Simulation summary

Within r²SCAN+rVV10, the (101) surface of Ba2GeS4 (Pnma) (ending in 2 S over Ba, S and Ge) is found to have an outer atoms move out from slab middle (S) of -0.02 Å. Within DD-RSH-CAM, interstitial H in ZnBe3Te4 (P-43m) is found to have a transition level above valence band (+1/-1) of 0.90 eV and a transition level below conduction band (+1/-1) of 2.11 eV. Within r²SCAN with HSE06 band edges, Be on B's site in YBS3O12 (C2/c) (in the growth that favours it most) (remark: further charges may be stable) is found to have a formation energy with Fermi level at valence band top (charge 0) of 1.05 eV and a formation energy with Fermi level at valence band top (charge -1) of 2.96 eV. A F–Ti defect pair (F<sub>O</sub>–Ti<sub>Hf</sub>) in baddeleyite-type HfO<sub>2</sub> was studied in r2SCAN meta-GGA, where its lowest energy found relative to the nearest pair (charge +1, 4.87 Å apart) equals 0.06 eV and its lowest energy found relative to the nearest pair (charge +1, 4.98 Å apart) equals 0.10 eV. A Zr-on-Ba antisite in orthorhombic ZrBaF<sub>6</sub> (#67) was studied in HSE06 hybrid DFT, where its transition level above valence band (+2/+1) equals 6.58 eV, its transition level below conduction band (+2/+1) equals 2.14 eV, its transition level above valence band (+1/0) equals 7.49 eV and its transition level below conduction band (+1/0) equals 1.22 eV. Within r²SCAN with HSE06 band edges, O-site F in monoclinic InLi<sub>4</sub>AsO<sub>6</sub> (#5) (multiplicity 4, Wyckoff letter c, fractional position 0.22, 0.01, 0.73) is found to have a transition level above valence band (+1/-1) of 3.58 eV and a transition level below conduction band (+1/-1) of 1.31 eV. a (111)-oriented cubic AlTaNi<sub>2</sub> surface (#225) (top layer half a layer of Al, then Ni) was studied in r2SCAN meta-GGA, where its surface energy equals 2.31 J/m2. Within r²SCAN+rVV10 with HSE06 band edges, Se-site N in monoclinic Ba<sub>3</sub>P<sub>2</sub>Se<sub>8</sub> (#14) (atomic position 4e: 0.12, 0.55, 0.15) (remark: further charges may be stable) is found to have a transition level above valence band (0/-1) of 0.68 eV and a transition level below conduction band (0/-1) of 1.36 eV. a (001)-oriented orthorhombic NiTmGe surface (#62) (top layer Tm, then NiGe) was studied in r2SCAN meta-GGA, where its outer atoms move out from slab middle (Tm) equals -0.24 Å. Within r2SCAN meta-GGA, the (100) surface of CaAuGa (Pnma) (ending in Ga over Au and, on the other side, ending in Ca over Ca) is found to have a mean surface energy of 1.01 J/m² and a mean tensile surface stress averaged over directions of 0.2 N/m. A Se-on-Cd antisite in hexagonal CdSe (#186) (2a position with (x, y, z) = (0, 0, 0)) was studied in r²SCAN+rVV10 with HSE06 band edges (remark: further charges may be stable), where its emission width at 300 K (electron capture at charge +1) equals 0.40 eV. a (11-21)-oriented hexagonal SnRhTm surface (#189) (top layer Rh, then Sn and, on the other side, top layer 2 Rh, then 2 Tm) was studied in r2SCAN meta-GGA, where its mean surface energy equals 1.24 J/m² and its mean tensile surface stress averaged over directions equals 1.7 N/m.